Compound & Symmetry & Case & Theory & Remark & Result \\
\hline
TiN(100) (clean surface) & - & reaction [CH3O]* + RuCp2 → C5H5* + [CH3O]Ru(C5H5)* (RuCp2 = bis(cyclopentadienyl)ruthenium) at a full inhibitor layer of trimethoxy(propyl)silane (bound by Si(nPr)(OMe)3 → SiC5H13O2* + CH3O*; 1.7 per nm²), less one molecule per cell,, 1.78 nm² periodic slab, gas held at 10 Pa & transition-state theory on r²SCAN+rVV10 & not checked against measurements; from a constrained structure, not a true saddle; the constraint may raise the top; with estimated vibrations & lg(A/s⁻¹) for the forward reaction of the adsorbed reactant, T = 250 °C 12.8; log10 of the rate constant from the adsorbed state in s⁻¹ at 250 °C -23.1 \\
adsorbate-free cubic-phase TaN(100) with structural distortion & - & F atom (in C4F6; bonded to C, and to Ta of the surface; one of 2 alike) of reacted octafluorocyclobutane (split into C4F6 (on Ta) and 2 × F (on Ta)), adsorbed at an areal density of 0.65/nm² & r²SCAN on r²SCAN+rVV10 geometries & the thin slab distorts; the surface is metastable, as it has a lower form; other products may be lower & ground-state q_Bader(F) -0.69 e; q_Bader(F) with the core hole (hole charge included) -0.02 e; core-hole-induced increase in the adsorbate's Bader electron count (overestimates CT) 0.67 \\
C54 TiSi2 & Fddd & Cd substitutional on Ti (CdTi) & DFT (r2SCAN) & not checked against measurements & lowest principal value of the force dipole tensor (positive when it dilates the crystal) 4.5 eV; second-largest principal component of the elastic dipole tensor (positive if the defect expands the lattice) 9.6 eV; maximum eigenvalue of the elastic dipole tensor Pij (positive = expansive) 11.1 eV \\
gaseous ZnMeI & - & name: iodo(methyl)zinc & binary-encounter-Bethe (BEB) theory on Hartree-Fock orbitals with an ωB97M-V threshold & not checked against measurements & electron-impact ionisation rate coefficient for Maxwellian electrons at kT = 2 eV 6.2e-16 m³/s; electron-impact ionisation rate coefficient for Maxwellian electrons at kT = 3 eV 4.2e-15 m³/s; electron-impact ionisation rate coefficient for Maxwellian electrons at kT = 5 eV 2.3e-14 m³/s; electron-impact ionisation rate coefficient for Maxwellian electrons at kT = 10 eV 9.8e-14 m³/s \\
dissociation of Al(N(CH3)2)2I* into Al(N(CH3)2)2* and I* on Al-terminated γ-TiAl(110) & - & - & optB88-vdW//rev-vdW-DF2 & this method puts whole depositions too far uphill & energy change of the surface reaction, each species adsorbed on its own 0.19 eV \\
the gas-phase dissociative electron attachment e⁻ + WHCl2 → WCl2 + H⁻ & - & - & PBE0-D3(BJ)//ωB97X-D3(BJ) & not checked against measurements; a ground state's spin is unsure & thermodynamic threshold (T = 0 K) 2.30 eV \\
one Nb atom on free-standing monolayer h-BN with a single B vacancy whose 3 rim atoms are replaced by O & - & - & HSE06+rVV10 on r²SCAN+rVV10 geometries & not checked against measurements; assumes that the spin changes freely & permeation barrier across the sheet, referenced to the lowest-energy site 1.73 eV \\
c-BN & - & C substitutional on B (CB), charge +1, atom: C with 4 N at 1.51 Å, part of the defect & DFT (r2SCAN) & - & C Bader charge q (ground state) 1.17 e \\
initially bare anatase TiO2(101), after replacing 3.4 O per nm² by 2 Cl each & - & removal of one surface atom as TiCl4(g), 1.16 nm² cell & rev-vdW-DF2//r²SCAN+rVV10 & not checked against measurements; an upper bound & energy required for removal at the least strongly held site found, any ligands being taken from the surface 2.47 eV \\
pristine (110) facet of Mo & - & ordered monolayer of the phosphonic acid C18H39O3P (R-PO(OH)2 → RPO3* + H2, R = octadecyl), 1-molecule cell, 4.77 molecules/nm² & r²SCAN+rVV10 on rev-vdW-DF2 geometries & this kind of calculation missed its lab check; such changes were mostly too negative & work function change upon coating -1.29 eV \\
a free-standing (101) film of 6 cation layers cut from polar orthorhombic (Pca21) ZrO2 & - & polar axis c, with 1 × (F⁻ added on the positive face and O replaced by F on the negative face) per 37 Å² cell & r²SCAN+rVV10 & the same calculation in HSE06 missed its lab check; the k-mesh can miss a band edge & ionisation potential from the bulk valence band maximum at the positively polarised face 6.94 eV; IE from the bulk valence band edge (P⁻ face) 7.72 eV \\
CH3CHCH2(ads) → CH3CHCH(ads) + H(ads) on tetragonal MoSi2(110) (Mo/Si termination) & - & - & RPBE//rev-vdW-DF2 & not checked against measurements & energy change of the surface reaction, each species adsorbed on its own 0.10 eV \\
bare AlN(10-10) & - & band of the symmetric N-C stretch of CH3 bonded to N (mixed with the rock of CH3 bonded to N; one mode per cell) at the reacting site after the step SiMe3(NMe2) → SiMe3* + NMe2*, cell area 0.9 nm² & DFT (PBEsol) & not checked against measurements; the product may have lower forms; rough, from few k-points & per-cell infrared absorption intensity summed over x and y in the surface plane 31 km/mol \\
aqueous cleavage of the Al-N bond of [Al(OH)3-NH2]⁻ (a cluster model of AlN in an alkali) by HF with H3O⁺ & - & 3 additional explicit water molecules, 1 M preassociated etchant, incoming ligand binds to the metal first & PBE0-D3(BJ)/SMD//B3LYP-D4 & this method missed its lab check; the metal has fewer neighbors than in many solids, so may react far more easily than its film; the metal may hold too few waters; ωB97M-V's barriers on metals are below measured ones & free energy of activation ΔG_act (25 °C, max. rise from reactants or any prior minimum) 24.9 kJ mol⁻¹; log10 k (Eyring, per bond, k in s⁻¹, 25 °C, 1 M preassociated etchant) 8.4 \\
amorphous 2:1:1 indium-gallium-zinc oxide & - & Zn atom (neighbours O at 1.89, 2.11, 2.15 and 2.15 Å; H at 1.85 Å; nearest metal Ga at 2.89 Å; 1.85 Å from the defect) at an O vacancy holding two H (charge +2; as one H on metal and a hydroxyl; the missing O was bonded to 2 In and 2 Zn; nearest metals Zn at 1.9 Å, In at 2.2 Å, In at 2.2 Å, Zn at 2.6 Å and Zn at 3.5 Å) & r²SCAN ΔSCF & not checked against measurements; a learned potential made the glass; without the cell's charged background, about 0.2 eV higher per unit of positive charge & EB(Zn 2p) − ⟨EB(Zn 2p, defect-free film)⟩ 0.51 eV \\
gaseous SnMe2 & - & name: dimethyltin & ωB97M-V//ωB97X-D3(BJ) & - & weight of Sn-centered 5p orbitals in the vertical-ionization hole orbital 44 %; weight of C-centered 2p orbitals in the vertical-ionization hole orbital 24 %; weight of Sn-centered 5s orbitals in the vertical-ionization hole orbital 22 %; weight of H-centered 1s orbitals in the vertical-ionization hole orbital 5 %; root-mean-square orbital radius r_rms of the electron removed by vertical ionization 1.9 Å \\
Cu & Fm-3m & C–C interstitial–interstitial complex, supercell, N_sites = 108 & RPBE on rescaled r²SCAN geometries & not checked against measurements; may not be converged with the k-mesh; only an order of magnitude, with no vibrational entropy & log10 of the equilibrium association constant K = [XY]/([X][Y]) in dilute solution at 100 °C (pair and free-solute concentrations per host atom) 2.3; log10 of the equilibrium association constant K = [XY]/([X][Y]) in dilute solution at 400 °C (pair and free-solute concentrations per host atom) 1.7 \\
4H-SiC & P6_3mc & vacancy–Ti defect pair (VC–TiSi), at the h site of C and the k site of Si, spin moment 0 μB in charge state +2 and 1 μB in charge state +1 & DFT (r2SCAN) & such values missed their lab check & reorganisation energy λ for q = +2, starting at the q = +1 equilibrium geometry 0.41 eV; SHR in charge state +2, from the geometry of charge state +1 8.8; effective phonon energy ħΩ in charge state +2, along the +2/+1 configuration coordinate 40 meV; reorganisation energy λ for q = +1, starting at the q = +2 equilibrium geometry 0.41 eV; SHR in charge state +1, from the geometry of charge state +2 8.7; effective phonon energy ħΩ in charge state +1, along the +2/+1 configuration coordinate 40 meV \\
diamond-cubic Ge & - & Al diffusing interstitially, path: the lowest for long-range travel, charge +1 & DFT (r2SCAN) & this method missed its lab check & Em(ΔV/V0 = -1.5%, hydrostatic strain) 0.991 eV; Em(ΔV/V0 = +1.5%, hydrostatic strain) 0.944 eV; lowest migration barrier over all orientations under -2% biaxial strain in the (001) plane 1.002 eV; lowest migration barrier over all orientations under +2% biaxial strain in the (001) plane 0.918 eV; Em under [110] uniaxial stress at -1% strain (most favourable orientation) 0.961 eV; Em under [110] uniaxial stress at +1% strain (most favourable orientation) 0.940 eV \\
quartz (SiO2) & P3_221 & vacancy–Zr defect pair (VSi–ZrSi), charge -1, spin 1/2, about C1 symmetry, nucleus: Si with 4 O at 1.61 to 1.62 Å, 4.15 Å from the atom with the most spin & DD-PBE0 on HSE06 geometries & - & atomic spin population (Voronoi partitioning) 0.000 electrons \\
the first transition state in the aqueous cleavage of the Y-O bond of Y(OH)2(H2O)-OSi(OH)3 (a cluster model of a silicate of Y) by F⁻ & - & 3 further explicit waters, etchant at 1 mol/L, a path on which the metal first binds the new group; at this point: Y-F forms & ωB97M-V/SMD//B3LYP-D4 & - & Y–O(leaving group) Wiberg bond index 0.53; IAO charge on the central Y atom 1.48 e; IAO partial charge of the leaving oxygen atom -1.01 e; Wiberg bond index of the forming Y–F bond 0.10 \\
Hf0.5Zr0.5O2 (Pca2₁) doped with Sn at 6.25% of the cation sublattice & - & 0 GPa, one Hf15Zr15Sn2O64 quasirandom supercell, spatially uniform +P to −P switching, tetragonal pathway & DFT (r2SCAN) & not checked against measurements & switching barrier Eb 57.7 meV per formula unit; energy of the polarization-reversed state with respect to the starting state, for a fixed dopant arrangement 1.5 meV per formula unit; ½ΔP on switching, c-axis component 49.7 μC/cm² \\
Si4O5N2 glass & - & reaction Si-O + HF → Si-F + H-O of one molecule with one Si-O bond, at the bond giving the lowest saddle point located & r²SCAN+rVV10 & barely checked against measurements; a learned potential made the glass; probably about 0.2 eV too low, to judge by coupled cluster on molecules & energy barrier relative to the most stable pre-reaction complex at the bond 0.64 eV \\
regular Si-Si bond with added 2 F near the interface of nitrided SiO2 on Si(001) & - & depth in Si = 1.2 Å, relative to interface 1 & hybrid DFT (HSE06) & one site in one model; shallow levels aren't counted & defect charge stable across the Si bandgap 0.00 e \\
Y-Al compound YAl & Pm-3m & geometry optimized at the r²SCAN level & PBEsol + Boltzmann transport with a constant mean free path & the same calculation in r2SCAN missed its lab check & apparent Hall density at T = 295 K based on the magnitude of the average RH 1.34 ×10²² cm⁻³; carrier Hall mobility normalised to a mean free path of 1 nm at 295 K 2.12 cm²/Vs \\
clean (0001) surface of ruthenium & - & (cyclopentadienyl)tris(dimethylamido)hafnium adsorbed on a full inhibitor layer of thiophene (bound by thiophene → C4H4S*; 2.5 per nm²), less one molecule per cell,, 1.57 nm² supercell & r²SCAN+rVV10 & - & d_min(Hf_molecule–S_inhibitor) 3.19 Å; z-position of the precursor Hf relative to the top heavy atom of the undisturbed layer 2.5 Å; Bader net charge of the adsorbate 0.08 e \\
dissociative electron ionisation of an isolated SnF2Cl2 molecule into SnFCl2⁺, atomic fluorine and 2 outgoing electrons & - & - & CCSD(T)//ωB97X-D3(BJ) & not checked against measurements & thermodynamic threshold (T = 0 K) 13.73 eV \\
reaction of H3PO4 with Y(OH)2(H2O)–OY(OH)2(H2O) (model compound for Y2O3) that cleaves the Y–O linkage in aqueous solution & - & 3 extra explicit H2O, [etchant] = 1 M, incoming ligand coordinates to the metal first & r²SCAN-D4/SMD//B3LYP-D4 & this method missed its lab check; no saddle was found, so a constrained structure stands in for it; in ωB97M-V/SMD it lies below a neighboring minimum, so is no barrier from that side; includes the metal's uptake of water; the metal may hold too few waters; forms with a further bridge, which can be much lower, were left out & Gibbs free energy change at 25 °C from the separated reactants to transition state 1 (Y-O bond-forming step) -123.9 kJ mol⁻¹ \\
gas-phase reaction SnCl2(NH2)2 → SnCl2(NH2) + NH2 & - & - & PBE0-D3(BJ) & not checked against measurements & BDE at 298 K 285.9 kJ mol⁻¹; reaction entropy change at 298 K, 1 bar 161 J/(mol K) \\
Ir & Fm-3m & tensile axis ∥ [100], all other σij = 0 & DFT (r2SCAN) & past the first instability in r2SCAN & true stress at 27.5% elongation 51.0 GPa; true stress at 30% elongation 50.1 GPa \\
NaPb3 & Pm-3m & - & PBEsol + Boltzmann transport with electron-phonon scattering & the same calculation in r2SCAN missed its lab check on Hall coefficients for a constant mean free path & low-field Hall coefficient R0 at T = 295 K -0.594 ×10⁻¹⁰ m³/C; Hall mobility limited by electron-phonon scattering at T = 295 K 2.6 cm²/Vs \\
antipolar o-HfO2 (Pbca) with 18.8% Y cation substitution compensated by 4.69% vacancies on the O sublattice & - & fully relaxed, single Hf26Y6O61 SQS & DFT (PBEsol) & a more distorted form of the stress-free antipolar phase is lower & shortest pseudocubic lattice parameter 5.068 Å; middle pseudocubic lattice parameter 5.116 Å; max(apc, bpc, cpc) 5.235 Å \\